Q: What does HSE06 give for TiPbLi2Cl8 [P-1]?
A: The calculated E_gap is 2.51 eV.

Q: What does r²SCAN give for AgPd6W [P4/mmm]?
A: The σ_abs/V for a small spherical nanoparticle in water at λ = 400–700 nm is 9.2 μm²/μm³ and the σ_abs/V for a small spherical nanoparticle in water at λ = 700–1350 nm is 2.4 μm²/μm³.

Q: What does r2SCAN+rVV10 give for BiSn2Ca [P4/mmm]?
A: The mean Ca Bader volume is 14.7 Å^3, the mean Sn Bader volume is 30.8 Å^3 and the mean Bi Bader volume is 34.7 Å^3.

Q: What does HSE06 give for MoZrN2 [Pnma]?
A: The calculated E_gap is 0.00 eV.

Task: estimate the r2SCAN+rVV10 result for CuBaSe2 [P4/nmm].
Answer: unscreened Drude plasma energy 3.48 eV, lowest unscreened intraband plasma energy over electric-field directions 1.22 eV, fraction of incident sunlight absorbed by an opaque specimen 66 %, visible transmittance T_vis at a film thickness of 10 nm 85 % and average interband contribution to Im(ε) in the 800–2500 nm range 4.0

Q: What does r²SCAN give for K2SbClF6 [P1]?
A: The effective electron mass at 14° to the [1−10] direction is 0.93 m_e, the effective electron mass at 15° to the [110] direction is 0.97 m_e and the out-of-plane (⊥ ab) electron effective mass m* is 1.1 m_e.

Task: estimate the r²SCAN result for ordered PdSn0.75Si0.25 [Pm].
Answer: ε_2 at 3 eV excluding the intraband (Drude) term 14 and ε_2 at 5 eV excluding the intraband (Drude) term 7.7

Task: estimate the r²SCAN result for Sr2Rh6As5 [I4/mmm].
Answer: intraband plasma frequency 3.36 eV, rms band velocity at the Fermi level 4.33 ×10⁵ m/s, ρλ 19.9 ×10⁻¹⁶ Ω m², minimum plasma frequency 2.63 eV, max. plasma freq. 3.67 eV and ρ_0λ along the best axis 16.9 ×10⁻¹⁶ Ω m²